Computed values

monoclinic LiAgBi2S4 (#10) by r2SCAN shifted to the HSE06 gap -> RI (long-wavelength limit) 3.41, optical dielectric constant 11.6, index of refraction at 589 nm 4.23, static electronic birefringence 0.162, birefringence Δn at 589 nm 0.379, photon energy at which the direct absorption coefficient reaches 1 μm⁻¹ 1.97 eV
orthorhombic Mg2PSe (#65) by r2SCAN shifted to the HSE06 gap -> RI (long-wavelength limit) 2.57, optical dielectric constant 6.62, index of refraction at 589 nm 2.81, static electronic birefringence 0.145, birefringence Δn at 589 nm 0.147, photon energy at which the direct absorption coefficient reaches 1 μm⁻¹ 2.17 eV
tetragonal LuWO4 (#88) by r2SCAN+U shifted to the HSE06 gap -> RI (long-wavelength limit) 2.22, optical dielectric constant 4.91, index of refraction at 589 nm 2.28, static electronic birefringence 0.060, birefringence Δn at 589 nm 0.139, photon energy at which the direct absorption coefficient reaches 1 μm⁻¹ 1.89 eV
monoclinic InGa2Te3 (#12) by r2SCAN+rVV10 shifted to the HSE06 gap -> RI (long-wavelength limit) 3.02, optical dielectric constant 9.11, index of refraction at 589 nm 3.51, static electronic birefringence 0.032, birefringence Δn at 589 nm 0.159, photon energy at which the direct absorption coefficient reaches 1 μm⁻¹ 1.75 eV